Calculated properties

Al₃B₃P₄As₂ (Cm), In dopant on an Al site (In_Al) (site 1 of 3), substitution level 1/6 by r2SCAN+rVV10 => substitution energy E_sub 1.33 eV
LaGaAl₃ (I4mm), neutral La on the Al site (La_Al) (4-fold site), 45 atoms/cell by PBEsol => D(E) averaged from about 0.4 eV below to about 0.4 eV above EF 0.475 states/eV per atom
Li₂TeS₃ (P2₁/c) by SG4 (remark: doubtful: it includes the strain energy of another functional's geometry) => formation energy -0.67 eV per atom
Re₃PtFe₄ (Fmm2) by HISS => computed bandgap 0.00 eV
Ta₂IrCo₂ (P4/mbm) by r2SCAN => D(E) averaged from about 0.4 eV below to about 0.4 eV above EF 0.822 states/eV per atom
GeBi₂Sb₂Te₇ (P3̄m1) by rev-vdW-DF2 => unit cell dimension a 4.350 Å, unit cell dimension c 23.67 Å
CuZn2P2O8 (P-1), neutral Zn vacancy, 26-atom cell, from the pure elements by PBEsol => ΔEf 4.79 eV
CsLiPbSe₂, thin (001)-oriented layer, film thickness ~10 Å, plane indexed on the ordered lattice, Rb replacing the outermost Cs atoms by PBEsol => electron affinity χ 2.51 eV
Li₂MgMnF₆ (R3), neutral Mn on the Mg site (Mn_Mg), relative to the pure elements, supercell of 40 atoms by HSE06 (remark: doubtful: it includes the strain energy of another functional's geometry) => ΔEf 2.50 eV
ScTi₂Ni₃ (P4/mmm) by PBEsol => V/N 13.9 Å³/atom
CuSbTe (Pnma) by PBEsol => unit cell dimension a 12.78 Å, unit-cell edge length b 4.307 Å, unit cell dimension c 6.035 Å, mass density 6.256 g cm⁻³, mean nearest-neighbour (NN) spacing 2.530 Å, average distance between Cu and its 4 nearest neighbours 2.534 Å
TiMn3 (P3m1), neutral Mn vacancy (site 4 of 5), 36-atom cell by vdW-DF2 => D(E) averaged from about 0.4 eV below to about 0.4 eV above EF 1.384 states/eV per atom, near-EF spin polarization 0.86 %, total spin magnetic moment of the cell 6.213 μB, maximum local spin moment 2.445 μB
MgPt₃ (Cmmm), Ag dopant on a Pt site (Ag_Pt) (next to 4 Mg and 8 Pt), doped with 2.78% silver by BEEF-vdW => D(E) averaged from about 0.4 eV below to about 0.4 eV above EF 0.646 states/eV per atom
YRhInGa₄ (P4/mmm), neutral Y vacancy (V_Y), 28 atoms/cell by PBEsol => D(E) averaged from about 0.4 eV below to about 0.4 eV above EF 0.341 states/eV per atom
KZrTe₂, thin (112̄0)-oriented layer, film thickness ~8 Å, plane indexed on the ordered lattice, Cs replacing the outermost K atoms by HSEsol => D(E) averaged from about 0.2 eV below to about 0.2 eV above EF 0.379 states/eV per atom
Fr₂Se₃ (Cmc2₁) by HSE06 => unit cell dimension a 8.250 Å, unit-cell edge length b 11.84 Å, unit cell dimension c 8.655 Å, mass density 5.368 g cm⁻³, mean nearest-neighbour (NN) spacing 2.888 Å, minimum distance between any two atoms 2.364 Å
Ag7AuGa2Sb (Cm) by r2SCAN (remark: doubtful) => energy relative to the composition-weighted average of Au₈Ga₂Sb and Ag₈Ga₂Sb in their C2/m forms -11.21 meV atom⁻¹
KCl₂F (P4/mmm) by PET-MAD-S 1.6+D3(BJ) (machine-learned potential) => V/N 23.9 Å³/atom
TaCo (P6₃/mmc), neutral Ta on the Co site (Ta_Co), 36 atoms/cell by PBEsol => D(E) averaged from about 0.4 eV below to about 0.4 eV above EF 1.085 states/eV per atom
marcasite-type OsTe₂, (010) slab, d_slab = 16.0 Å by HSEsol (remark: doubtful: it includes the strain energy of another functional's geometry) => surface energy γ 1.39 J m-2
LaSc₂Al₃ (P4/mmm), (110) slab, d_slab = 12.2 Å by HSE06 => E_vac − EF 3.45 eV
HfZr₂N (R3̄m), F dopant on a N site (F_N), substitution level 1/7 by PBEsol => D(E) averaged from about 0.4 eV below to about 0.4 eV above EF 0.963 states/eV per atom
Sr₄ZnIn (P4/mmm), (110) slab, d_slab = 5.6 Å by PBEsol => D(E) averaged from about 0.2 eV below to about 0.2 eV above EF 0.968 states/eV per atom
Ga₃AlN₂P₂ (P1) by LDA => D(E) averaged from about 0.4 eV below to about 0.4 eV above EF 0.059 states/eV per atom